| Crystal | Space group | System | Theory | Remark | Result |
|---|---|---|---|---|---|
| hexagonal Co1 Mn1 | No. 187 | (11-20) slab, 8.5 Å film | PBE | doubtful: it includes the strain energy of another functional's geometry | surface energy σ 3.38 J m-2 |
| TaNbS2Se2 | - | neutral Ta vacancy in a sheet, 36-atom cell | PBEsol | - | height difference Δz between the highest and lowest atoms 3.397 Å; average outward displacement of the defect's nearest neighbors -0.050 Å; maximum host-atom displacement 0.121 Å |